Crystal; Case; Theory; Remark; Mean in-plane Young's modulus of the sheet [N/m]
NbTe2; 2D form; SevenNet-0 (machine-learned potential); -; 26.65
BAs; sheet; revPBE+D3(BJ); -; 118.7
HfSeTe; sheet; SevenNet-l3i5 (machine-learned potential); -; 45.43
NbS2; 2D form; PET-OMat-S (machine-learned potential); -; 71.76
Se2Sn; 2D form; LDA; -; 67.19
ordered GeS0.5Se0.5; 2D form; PBE; -; 23.23
ordered AlSe0.5S0.5; 2D form; PET-OMat-S+D3(BJ) (machine-learned potential); -; 74.42
CuI; 2D form; PBEsol; -; 35.95
MoSeTe; sheet; LDA; -; 105.4
MoS2; 2D form; LDA; -; 138.8
I2Pb; 2D form; PET-OMat-S+D3(BJ) (machine-learned potential); -; 13.48
S2Zr; 2D form; PBE; -; 72.36
PtSSe; 2D form; LDA; -; 74.41
NbSeTe; sheet; PET-MAD-S 1.6 (machine-learned potential); -; 34.47
MoW2Se6; sheet; Stillinger-Weber (force field); -; 117.8
HfSSe; 2D form; LDA; -; 77.82
BiSbSeTe2; 2D form; PET-OMat-S (machine-learned potential); -; 41.32
AlGa2Li3S6; 2D form; PBEsol; -; 40.90
MoSSe; 2D form; LDA; -; 126.6
ordered In0.5Ga0.5S; 2D form; PBEsol; -; 66.86
Ge; sheet; PET-OMat-S (machine-learned potential); -; 32.26
BSb; 2D form; revPBE+D3(BJ); -; 90.51
ReSSe; 2D form; PBE; doubtful; 79.94
GeSc2SeTe3; sheet; MACE-MPA-0 (machine-learned potential); -; 81.45